First-principles data

With DFT-LDA, we obtain for a (010) slab of RbKRe4As4 (C2/m) (7.9 Å film) a computed bandgap of 0.00 eV.

Calculations on MgSn2Br6 (P-31m) with DFT-LDA yield a computed bandgap of 1.49 eV.

With HSE06@PBE, we obtain for yttrium chloride (C2/m) a computed bandgap of 6.09 eV.

With HSE06 hybrid DFT, we obtain for In2GeSiO7 (Cm) a computed bandgap of 4.29 eV.